GGA-PBEsol run on Hf3MoSi4 in Pm (remark: doubtful: it includes the strain energy of another functional's geometry) finished: heat of formation = -0.7 eV per atom
r²SCAN run on HfO6Pb2Sn in P4/mmm (remark: doubtful: it includes the strain energy of another functional's geometry) finished: heat of formation = -2.3 eV per atom
GGA-PBE run on L12 NbRu3 in Pm-3m finished: bulk modulus K = 276 GPa
PBEsol+D3(BJ) run on ordered Mg0.75Zn0.25S in Pm-3m finished: Hill shear modulus = 59.73 GPa, VRH Young's modulus = 146.2 GPa, elastic modulus C11 = 176.2 GPa, elastic modulus C12 = 44.25 GPa, elastic modulus C44 = 55.90 GPa, VRH Poisson's ratio = 0.224